First-principles data

At the PBE level, B2 Ce1 Os3 (P6/mmm) shows a formation enthalpy of -0.36 eV/atom.
According to PBE, Cl6 Mn1 Na2 (P4₂/mnm) has a formation enthalpy of -1.29 eV/atom.
According to r2SCAN+rVV10, AgTaCl7 (P-1) has a cell volume per atom of 26.2 Å³/atom.
At the PBE level, Ga2 Ni1 Ru1 (Fm3̄m) shows a formation enthalpy of -0.31 eV/atom.